Calculated properties

1. OH-terminated amorphous SiO2 (4.1 OH nm⁻²), C atom (in C6H16HfN2; bonded to 2 H, N and C; one of 2 alike) of the adsorbed product of the step O-H* + O-Hf(NEtMe)3* → (O)2Hf(NEtMe)2* + HNEtMe (earlier: Hf(NEtMe)4 binds at O-H and loses NEtMe as HNEtMe), surface coverage 0.69 nm⁻²: r²SCAN+rVV10 (remark: one small patch, and a learned potential made the glass; the surface is metastable, as it has a lower form; the product may have lower forms) shortest bond length C-H 1.09 Å, longest bond length C-H 1.10 Å, bond length C-N 1.45 Å, bond length C-C 1.53 Å, height above the adsorbate-free surface's top heavy atom 3.1 Å